According to PBEsol, monoclinic ordered Cs2Te2.5Se0.5 (Cm, no. 8) has a volume of 42 Å³ per atom.
At the PBEsol level, cubic SrAuP (P2_13, no. 198) shows a volume of 23 Å³ per atom.
According to r2SCAN+D3(BJ)+SOC, monoclinic HfZr3Pd4Ge4 (Pm, no. 6) has a volume of 17 Å³ per atom.
According to MACE-MPA-0+D3(BJ) (machine-learned potential), monoclinic Sr2TeI2 (C2/m, no. 12) has a volume of 41 Å³ per atom.
At the PBEsol level, orthorhombic ZnHg3SSeTe2 (Fmm2, no. 42) shows a volume of 29 Å³ per atom.
According to r2SCAN+SOC, rhombohedral ordered Sr0.375Ca0.625 (R-3m, no. 166) has a volume of 48 Å³ per atom.
At the r²SCAN level, orthorhombic Cs2AgAuCl4F2 (Fmmm, no. 69) shows a volume of 27 Å³ per atom.
At the EAM (force field) level, tetragonal Ni4Ag3 (I4/mmm, no. 139) shows a volume of 14 Å³ per atom.
According to PBEsol, hexagonal ScZrIn (P6_3/mmc, no. 194) has a volume of 22 Å³ per atom.
At the PBEsol level, monoclinic ordered Hf0.5Zr1.5S3 (C2/m, no. 12) shows a volume of 19 Å³ per atom.
According to PBEsol, monoclinic Na2MoCl5F (Cm, no. 8) has a volume of 22 Å³ per atom.
At the LDA level, rhombohedral Sr4PbO6 (R-3c, no. 167) shows a volume of 15 Å³ per atom.
At the PET-OMAD-S (machine-learned potential) level, trigonal Ta2TiSiC4 (P3m1, no. 156) shows a volume of 13 Å³ per atom.
According to r²SCAN, tetragonal V5Se4 (I4/m, no. 87) has a volume of 16 Å³ per atom.
According to GFN1-xTB (tight binding), orthorhombic ordered W3Se1.5S0.5 (Amm2, no. 38) has a volume of 17 Å³ per atom.
At the PET-OMat-S (machine-learned potential) level, orthorhombic HfPd6Zn5 (Cmmm, no. 65) shows a volume of 15 Å³ per atom.
According to PET-MAD-S 1.6 (machine-learned potential), Sr7Ca3 (P-1) has a volume of 52 Å³ per atom.
According to PBEsol, rhombohedral YNi4ZnSn2 (R-3m, no. 166) has a volume of 16 Å³ per atom.
At the MS2 level, rhombohedral Cs4BeP2 (R-3m, no. 166) shows a volume of 41 Å³ per atom.
According to r²SCAN, cubic Ba2AlBiO6 (Fm-3m, no. 225) has a volume of 13 Å³ per atom.
At the PBEsol level, rhombohedral YInSe2 (R3m, no. 160) shows a volume of 27 Å³ per atom.
According to r²SCAN, tetragonal PtCu3 (I4/mmm, no. 139) has a volume of 12 Å³ per atom.
According to r²SCAN, tetragonal NiNbGe2 (P4/nmm, no. 129) has a volume of 15 Å³ per atom.
At the PET-OMAD-S (machine-learned potential) level, NbPd3Au5 (Imm2) shows a volume of 16 Å³ per atom.
At the r²SCAN level, VNbO4 (C2/m) shows a volume of 13 Å³ per atom.
According to r²SCAN, monoclinic Cd4HgTe2Se3 (Cm, no. 8) has a volume of 32 Å³ per atom.
At the LDA level, orthorhombic Ca2CuAu (Cmmm, no. 65) shows a volume of 21 Å³ per atom.
According to LDA, cubic tin(IV) sulfide (SnS2) (Fd-3m, no. 227) has a volume of 23 Å³ per atom.
According to r²SCAN, tetragonal BaIn2Po4 (I422, no. 97) has a volume of 41 Å³ per atom.
At the HSE06 level, Cs4Sb2O5 (Cm) shows a volume of 28 Å³ per atom.
At the OFR2 level, tetragonal MoIr2Rh4Ga (P4/mmm, no. 123) shows a volume of 14 Å³ per atom.
According to MEAM (force field), tetragonal Mn10FeNiCo8 (I4/mmm, no. 139) has a volume of 11 Å³ per atom.